Simulation summary

1. mercury(II) cyanamide in P21/c: r2SCAN+rVV10 direction-averaged hole mass mh (harmonic mean) 1.088 m₀
2. Cd2PbS3 in P-3m1, constrained to the Mg2PbS3 lattice: DFT (PBEsol) (remark: doubtful: the gap is so narrow that the bands may be inverted) direction-averaged hole mass mh (harmonic mean) 0.429 m₀
3. C10H2I2O2S2 in P21/c, at p = 1.5 GPa: r2SCAN+D3(BJ) direction-averaged hole mass mh (harmonic mean) 1.252 m₀
4. CaBi2O6 in P-31m, -0.5% biaxial strain in the (10-10) plane: TM direction-averaged hole mass mh (harmonic mean) 3.678 m₀